First-principles data

clean α-Al2O3(0001) surface, surface Al atom (bonded to 6 O; 0.7 Å below the adsorbate-free surface's top heavy atom) beside reacted SiMe2Cl2 (split into C2H6ClSi (on O) and Cl (on Al)), 0.73 nm⁻² coverage
functional: r2SCAN on r2SCAN+rVV10 geometries
remark: other products may be lower
ground-state q_Bader(Al): 2.49 e
Bader charge on core-ionised Al, counting the hole's positive charge: 2.92 e